Formula	Space group	Functional	Mean spins with what they induce (Ni) [μB]
Ni₂PtF₈	#12	r²SCAN+U	2